| crystal | case | method | remark | E_ad (negative values indicate attraction to the surface) [eV] |
|---|---|---|---|---|
| EtI adsorbed on β-Si3N4(0001) with 6.0 F and 6.0 NH per nm² | coverage 0.67 per nm², intact | RPBE-D3//r2SCAN+rVV10 | not checked against measurements | -0.43 |